| crystal | symmetry | case | functional | remark | result |
|---|---|---|---|---|---|
| Zn₂Rh₃Zr | P3̄m1 | neutral vacant Zn site (Va_Zn) (site 1 of 3), relative to the pure elements, supercell of 36 atoms | r²SCAN | - | formation energy 2.65 eV |
| Cu₂Ag₇ | P1̄ | (100)-oriented surface, 9.3 Å thick | PBEsol | - | near-Fermi-level density of states (DOS, window half-width ≈ 0.2 eV) 0.280 states/eV per atom |
| W₃NbCN₃ | Cm | - | r²SCAN+SOC | - | near-Fermi-level density of states (DOS, window half-width ≈ 0.4 eV) 0.354 states/eV per atom |
| half-Heusler BiAuCa | - | (110)-oriented surface, 19.4 Å thick | r²SCAN+SOC | - | near-Fermi-level density of states (DOS, window half-width ≈ 0.2 eV) 0.179 states/eV per atom |
| TaCrAlC | P-6m2 | neutral Al interstitial, 32-atom cell | HSE06 | - | near-Fermi-level density of states (DOS, window half-width ≈ 0.4 eV) 0.287 states/eV per atom; near-EF spin polarization 6.76 %; largest local magnetic moment (spin contribution) 2.063 Bohr magnetons |
| TiWRu3Co3 | P-4m2 | Mg substituting for Ti, 1 in 4 | PBEsol | - | substitution energy 2.20 eV |
| HgCd₂Te₃ | Cmc2₁ | (100)-oriented surface, 13.8 Å thick | SevenNet-0+D3(BJ) (machine-learned potential) | - | specific surface energy 0.31 J m⁻² |
| In2SiS3 | P-1 | sheet, 3 layers | rVV10 | - | ⟨dNN⟩ 2.399 Å; thickness d from the bottommost to the topmost atom 16.08 Å; average interlayer spacing 5.901 Å |
| Pd₂TeSe₂S | P2₁ | - | r²SCAN | - | near-Fermi-level density of states (DOS, window half-width ≈ 0.4 eV) 0.340 states/eV per atom |
| GaIn₂PSb₂ | I4̄m2 | (100)-oriented surface, 4.4 Å thick | PBEsol | - | conduction band minimum below the vacuum level 3.97 eV |
| Mn₂La₃N₅ | Immm | (010)-oriented surface, 3.7 Å thick | PBEsol | not the ground state | specific surface energy 1.27 J m⁻² |
| ScGe3 | P63/mmc | - | PET-MAD-S 1.6 (machine-learned potential) | - | ΔHf -0.20 eV per atom |
| AgPdSc₂ | P4/mmm | - | PET-MAD-S 1.6 (machine-learned potential) | - | minimum optical phonon frequency ω_min at the Γ point (imaginary modes negative) 94.17 cm-1 |
| PdIr₂Y₄ | R3̄m | (101̄1)-oriented surface, 4.1 Å thick | HSE06 | - | near-Fermi-level density of states (DOS, window half-width ≈ 0.2 eV) 0.605 states/eV per atom |
| Mg₆ZnBeS₈ | Amm2 | - | PBEsol | - | average volume per atom 20.9 Å³ per atom |
| Pb₂MgI₆ | C2/m | atomically thin sheet, 1-layer slab | MACE-MPA-0+D3(BJ) (machine-learned potential) | - | ΔHf -1.03 eV per atom |